Simulation summary

Formula; Symmetry; System; Method; Remark; Result
trigonal C2Nb3V; P3m1; strained +3.6% in shear between [0001] and [11-20]; PBE; -; wavenumber of the lowest-lying optical phonon at the Brillouin zone centre (negative if imaginary) 46.50 cm-1
monoclinic Al3Ga2InP6; Cm; -; SevenNet-l3i5 (machine-learned potential); -; E_form -0.5 eV/atom
rhombohedral BiGeSbSe4; R3m; -; rVV10; -; wavenumber of the lowest-lying optical phonon at the Brillouin zone centre (negative if imaginary) 37.10 cm-1
tetragonal AgC2ZnZr; I-4m2; -2.4% (001) biaxial strain, out-of-plane dimension fixed; PBE; -; wavenumber of the lowest-lying optical phonon at the Brillouin zone centre (negative if imaginary) -31.03 cm-1
PtNiTe2; R3m; +1.6% biaxial strain in the (0001) plane; PBEsol; -; theoretical Eg 0.0 eV
SiHfSe4; Cmmm; -; PBE; -; wavenumber of the lowest-lying optical phonon at the Brillouin zone centre (negative if imaginary) -86.02 cm-1
monoclinic BiSb3Se4Te2; Pm; -; PBE+D3(BJ); -; atomic volume 28 A^3/atom
cubic Ni4O8SnTi; F-43m; -; PBEsol; not the ground state; net spin moment 0.6 μB per atom
rhombohedral CGe4Pb3Sn2; R3m; -; PET-MAD-S 1.6 (machine-learned potential); -; "Hill shear modulus 22.93 GPa; Young's modulus (Voigt–Reuss–Hill average) 60.15 GPa; elastic constant C11 85.14 GPa; elastic constant C12 37.80 GPa; elastic constant C13 34.02 GPa; elastic constant C33 97.50 GPa"
orthorhombic HfO6Sr2Ti; Amm2; uniaxial strain ε = -2.4% along [100]; r²SCAN; doubtful; CBM effective mass 2.11 m0
tetragonal AgAs2CaCo; I-4m2; (001)-plane biaxial strain: -0.5%; r²SCAN; -; "electronic density of states near the Fermi level (within about 0.4 eV) 0.460 states/eV per atom; highest spin magnetic moment among all atomic sites 1.743 μ_B"
orthorhombic GaS2SbTe; Imm2; -; PET-OMAD-S (machine-learned potential); without LO-TO splitting; highest optical phonon frequency at Γ 326 cm-1
orthorhombic ordered Ta0.5Nb0.5P; Pmm2; uniaxial strain ε = +1.6% along [010]; PBE; doubtful; mean carrier speed at the Fermi energy 3.357 10⁵ m/s
Hg4SSeTe2; P3m1; +1.6% uniaxial strain along [0001]; PET-OMAD-S (machine-learned potential); -; "E_strained − E_unstrained 1.478 meV atom⁻¹; uniaxial stress (tension positive) 0.945 GPa"
trigonal Cd4SSe2Te; P3m1; -; PBEsol; -; "unit-cell edge length a 4.330 Å; unit-cell edge length c 28.34 Å; density 5.538 g/cm³; mean nearest-neighbour distance 2.628 Å"
monoclinic ordered W0.75Mo0.25Se2; Pm; -; r²SCAN; doubtful: it includes the strain energy of another functional's geometry; E_form -0.5 eV/atom